With PBEsol, we obtain for Mg1 O7 Zn6 (space group R3m) an electron band mass of 0.16 m_e.